Calculated properties

compound; case; method; remark; result
gas-phase reaction Rh(thd)3 + H2 → RhH(thd)2 + Hthd; thd: 2,2,6,6-tetramethyl-3,5-heptanedionato; transition-state theory on ωB97M(2)//PBE0-D3(BJ); "not checked against measurements; oxidative addition wasn't searched"; "log10 of the pseudo-first-order rate constant in s⁻¹ at 100 Pa of co-reactant and 200 °C -13.5; log10 of the pseudo-first-order rate constant in s⁻¹ at 100 Pa of co-reactant and 300 °C -10.2; log10 of the pseudo-first-order rate constant in s⁻¹ at 100 Pa of co-reactant and 400 °C -8.0"
gas-phase reaction La(NMe2)3 + NH3 → La(NH2)(NMe2)2 + HNMe2; -; transition-state theory on r2SCAN-D4//PBE0-D3(BJ); "not checked against measurements; the saddle lies below the separated products; the reactants first form a complex; the barrier from the reactants' complex may be much higher; at the collision or kT/h limit"; log10 of the pseudo-first-order rate constant in s⁻¹ at 100 Pa of co-reactant and 200 °C 7.0